Calculated properties

A nearest-neighbor B(C)–Cl(C) pair in 4H-SiC (4H polytype, charge +1, spin 1/2, on the hexagonal site of C and the quasi-cubic site of C, about Cs symmetry, nucleus: Si with 3 C at 1.83 to 1.84 Å, 1 Cl at 2.49 Å and 3 Si at 2.61 to 2.62 Å, with the most spin) was studied in DD-PBE0 on HSE06 geometries (remark: the isotropic part lacks core polarization), where its Si-29 contact hyperfine constant equals -156 MHz and its A_dip(²⁹Si) (A∥ = A_iso + 2A_dip) equals -46.5 MHz.